Crystal, System, Functional, Bond length averaged over the stretching bonds [Å]
α-cristobalite SiO₂(101) with a single-silanol density of 4.9 nm⁻², "band of the Si-O stretch of OH bonded to Si (mixed with the bend of OH bonded to Si; motion of the slab's own bonds; 5 modes per cell) at the reacting site before the step O-H* + Hf(MeCp)2Me(OMe) → O-Hf(MeCp)Me(OMe)* + MeCpH, 1.6 nm² cell", rev-vdW-DF2, 1.644